Formula  Case  Method  Remark  Result
F on O's site in amorphous InGaZnO4 of low density (5.53 g/cm³)  at an O site originally bonded to Zn at 1.82 Å, Ga at 1.90 Å, In at 2.21 Å, In at 2.49 Å  DD-PBE0  a learned potential made the glass; not checked against measurements; one site in one model; one of its charges may have a lower form; includes a lasting rearrangement of the glass  transition level below conduction band (+1/-1) 0.04 eV
self-trapped holes (a peroxide at charge +2) in amorphous In-Ga oxide (In:Ga = 1:5)  on atoms within a few Å of an O site at the top of the valence band, originally bonded to Ga at 1.77 Å, Ga at 1.78 Å  DD-PBE0  a learned potential made the glass; not checked against measurements, and a related check on crystals missed; a single hole may be bound too weakly; one site in one model  transition level below conduction band (+2/+1) 2.26 eV; transition level below conduction band (+1/0) 2.81 eV; transition level above valence band (+2/+1) 2.04 eV; transition level above valence band (+1/0) 1.49 eV